Within LDA, HfZrSn2S8 (C2/m) (remark: doubtful: it includes the strain energy of another functional's geometry) is found to have a mixing enthalpy with respect to P2/m ZrSnS4 and P2/m HfSnS4 of 0.168 meV atom⁻¹.